Simulation summary

Calculations on orthorhombic NaSm2Rh2 [Immm] with r²SCAN (remark: 4f levels left out) yield a calculated VBM–CBM gap of 0.00 eV.
Calculations on henmilite (Ca2Cu[B(OH)4]2(OH)4) [P-1] with HSE06 yield a calculated minimum vertical gap between the valence and conduction bands of 4.41 eV.
Calculations on orthorhombic HgCd2Te2S [Cmc21] with r2SCAN+rVV10 yield a total magnetic moment per atom of 0.00 Bohr magnetons per atom.
Calculations on orthorhombic PbCrO(BO3) [Pnma] with r2SCAN+U yield a crystal density of 6.49 g cm⁻³ and an energy above the lowest-energy combination of other phases of -28 meV atom⁻¹.